Computed values

compound	system	theory	remark	result
bare AlN(10-10) slab	etch step *NH2 + *NH → *N + NH3(g) (NH3 forming from NH2 and a neighbouring NH; once the site has reacted with 3 HBr), cell area 0.93 nm²	r2SCAN+rVV10	the initial surface may have a lower form	highest occupied level of the slab (before the step, relative to vacuum) -6.74 eV; lowest unoccupied level of the slab (before the step, relative to vacuum) -3.67 eV
β-Si3N4(0001) with 6.0 OH and 6.0 NH per nm²	etch step (*N)Si(OH)3 + H2O(g) → *NH + Si(OH)4(g) (H2O breaking the last Si-N back bond; once the site has reacted with 2 H2O), 1.50 nm² cell	r2SCAN+rVV10	one edge is a state of the slab's back; the reference surface relaxed to a lower form; the surface is metastable, as it has a lower form	highest occupied level of the slab (before the step, relative to vacuum) -6.48 eV; lowest unoccupied level of the slab (before the step, relative to vacuum) -1.83 eV; highest occupied level of the slab (after the step, with any gaseous product gone, relative to vacuum) -6.43 eV